First-principles data

Q: What does r2SCAN+rVV10 give for KLiTiSe3 in C2/c?
A: The gravimetric heat capacity at constant volume (298 K) is 0.423 J g⁻¹ K⁻¹.